Computed values

crystal; method; remark; bond dissociation energy D_0 [eV]
the gas-phase dissociation YEtCl2 → YEtCl + Cl; CCSD(T)//ωB97X-D3(BJ); not checked against measurements; 5.54
the gas-phase dissociation SiMe2(vinyl) → SiMe2 + C2H3; ωB97M-V//ωB97X-D3(BJ); not checked against measurements; 2.99